{"formula": "cubic Al2 Ir1 Li1", "sg": "Fm-3m, no. 225", "case": "lattice fixed to that of LiIrGa2", "xc": "PBE", "lowest zone-centre optic mode frequency (negative when imaginary) [1/cm]": 186.9}
{"formula": "trigonal Al2 As1 Ga1 Sb2", "sg": "P3m1, no. 156", "case": "biaxially strained by -1.5% in the (0001) plane", "xc": "SevenNet-0 (machine-learned potential)", "lowest zone-centre optic mode frequency (negative when imaginary) [1/cm]": 43.52}
{"formula": "NaH", "sg": "Fm-3m", "case": "+2.4% uniaxial strain along [001], other dimensions held", "xc": "PBE+D3(BJ)", "lowest zone-centre optic mode frequency (negative when imaginary) [1/cm]": 475.4, "mean electronic dielectric constant ε_∞": 3.138, "directionally averaged long-wavelength refractive index": 1.771, "birefringence (n_e − n_o)": 0.013, "measured": "unstrained NaH (Fm-3m): refractive index = 1.47 (at 589 nm, 298 K)"}
{"formula": "InAlNSb", "sg": "P3m1", "case": "+1% uniaxial strain along [0001]", "xc": "PBE", "lowest zone-centre optic mode frequency (negative when imaginary) [1/cm]": 62.72}
{"formula": "zirconium monochloride", "case": "nanosheet, -0.8% in-plane biaxial strain", "xc": "PET-OMAD-S (machine-learned potential)", "lowest zone-centre optic mode frequency (negative when imaginary) [1/cm]": 81.54}
{"formula": "orthorhombic S1 Sb1 Zn1", "sg": "Pnma, no. 62", "xc": "PET-OMat-S (machine-learned potential)", "lowest zone-centre optic mode frequency (negative when imaginary) [1/cm]": -45.65}
{"formula": "tetragonal C2 Nb1 Sc1", "sg": "P4/mmm, no. 123", "xc": "PBEsol", "lowest zone-centre optic mode frequency (negative when imaginary) [1/cm]": 221.6}
{"formula": "Zn6AlSb", "sg": "R-3m", "xc": "PET-OMAD-S (machine-learned potential)", "lowest zone-centre optic mode frequency (negative when imaginary) [1/cm]": -31.47}
{"formula": "orthorhombic Ba1 Ca1 O6 Zr2", "sg": "Amm2, no. 38", "xc": "SevenNet-l3i5 (machine-learned potential)", "lowest zone-centre optic mode frequency (negative when imaginary) [1/cm]": -41.10}
{"formula": "orthorhombic boron thiophosphate", "sg": "I222, no. 23", "case": "biaxially strained by +1.2% in the (001) plane", "xc": "r²SCAN+D3(BJ)", "lowest zone-centre optic mode frequency (negative when imaginary) [1/cm]": 82.10}
{"formula": "As1 In1 S1 Te2", "case": "nanosheet", "xc": "PET-OMAD-S (machine-learned potential)", "lowest zone-centre optic mode frequency (negative when imaginary) [1/cm]": -49.74}
{"formula": "orthorhombic tridymite (silica)", "sg": "C2221, no. 20", "case": "uniaxial strain ∥ [100]: -2.4%", "xc": "PBE", "lowest zone-centre optic mode frequency (negative when imaginary) [1/cm]": 56.79, "mean electronic dielectric constant ε_∞": 2.227, "directionally averaged long-wavelength refractive index": 1.492, "measured": "unstrained SiO2 (amorphous): refractive index = 1.45 (infrared); unstrained SiO2 (phase not stated): electronic permittivity = 2.3 (square of refractive index)"}
{"formula": "cuprite (cuprous oxide)", "case": "biaxially strained by -1.5% in the (001) plane", "xc": "PET-OMat-S (machine-learned potential)", "lowest zone-centre optic mode frequency (negative when imaginary) [1/cm]": 60.95}
{"formula": "trigonal C2 Si1 Ti1", "sg": "P3m1, no. 156", "xc": "PBE", "lowest zone-centre optic mode frequency (negative when imaginary) [1/cm]": 95.00, "mean electronic dielectric constant ε_∞": 12.59, "directionally averaged long-wavelength refractive index": 3.548}
{"formula": "monoclinic Si8 Ti1 V1 Zr2", "sg": "P2, no. 3", "xc": "MACE-MPA-0 (machine-learned potential)", "lowest zone-centre optic mode frequency (negative when imaginary) [1/cm]": 112.1}
{"formula": "hexagonal Hg1 Na1 Sb1", "sg": "P63/mmc, no. 194", "xc": "PBE", "lowest zone-centre optic mode frequency (negative when imaginary) [1/cm]": -52.60}